Computed values

Calculations on the reaction [C4H9S]* + SiH3(NiPr2) → NiPr2* + [C4H9S]SiH3 (SiH3(NiPr2) = (diisopropylamino)silane) at a full inhibitor layer of butanethiol (bound by BuSH → C4H9S* + ½ H2; 6.1 per nm²) on bare tungsten(110) (1.48 nm² cell, gas at 10 Pa) with transition-state theory on r2SCAN+rVV10 (remark: not checked against measurements; from a constrained structure, not a true saddle; with estimated vibrations) yield a log10 of the pre-exponential factor for the reaction from the adsorbed state in s⁻¹ at 250 °C of 12.0 and a log10 of the rate constant from the adsorbed state in s⁻¹ at 250 °C of -61.2.
Calculations on MoCl5 adsorbed on a full inhibitor layer of benzenethiol (bound by PhSH → C6H5S* + ½ H2; 2.8 per nm²) on clean TiN (100) facet (1.78 nm² cell) with transition-state theory on r2SCAN+rVV10 (remark: not checked against measurements; with estimated vibrations) yield an Ea(molecular desorption, 400 °C) in the Arrhenius rate law of 3.05 eV, a log10 of the pre-exponential for desorption of the adsorbed molecule without reaction, in s⁻¹, at 400 °C of 19.3, a log10[k_des,mol (s⁻¹)] at 250 °C of -10.1, a log10[k_des,mol (s⁻¹)] at 400 °C of -3.6 and a log10[k_des,mol (s⁻¹)] at 550 °C of 0.6.
With optB88-vdW//r2SCAN+rVV10, we obtain for the reaction Mo(cht)(CO)3 → Mo(cht)(CO)2* + CO (Mo(cht)(CO)3 = tricarbonyl(cycloheptatriene)molybdenum) on a-HfO₂ with an OH site density of 6.7 sites/nm² (1.19 nm² cell) (remark: r2SCAN+rVV10 missed its lab check on barriers; one patch of a glass that a learned potential made; the saddle may be that of another motion) an activation barrier from the adsorbed state of 1.74 eV and an apparent activation energy relative to the separated reactants of 0.44 eV.
With transition-state theory on rev-vdW-DF2//r2SCAN+rVV10, we obtain for tricarbonyl(trimethylenemethane)ruthenium adsorbed on a full inhibitor layer of hexafluoroacetylacetone (enol) (bound by Hhfac → C5HO2F6* + ½ H2; 2.5 per nm²) on bare Ru(0001) (1.57 nm² cell, gas at 10 Pa) (remark: not checked against measurements; with estimated vibrations) a log10(equilibrium coverage) of the molecularly adsorbed species at 250 °C, as a fraction of sites and with reactions neglected of -11.0.